According to r2SCAN meta-GGA, an In atom (bonded to 6 O; 2.75 Å from the defect) at interstitial H (charge -1; as a hydroxyl; nearest metals Zn at 2.4 Å, Zn at 2.5 Å, In at 2.7 Å, Zn at 2.8 Å and Zn at 3.3 Å) in amorphous In-Ga-Zn-O (In:Ga:Zn = 1:1:2) (remark: such values missed their lab check, which had only other elements; a learned potential made the glass; metals trap two of the electrons, and in HSE06 such forms are almost never as stable as charge +1; includes a lasting rearrangement of the glass) has a C_Q (e²qQ/h) of ¹¹⁵In of -193 MHz and a η (EFG) of 0.49.
According to LAK + Boltzmann transport with a constant mean free path, monoclinic Li9Al4 (No. 12) (structure optimized with r2SCAN, axes chosen so that a > c > b) (remark: the same calculation in r2SCAN missed its lab check; a component's sign depends on the scattering that is assumed) has a directionally averaged low-field Hall coefficient R_0 at T = 295 K of -0.887 ×10⁻¹⁰ m³/C.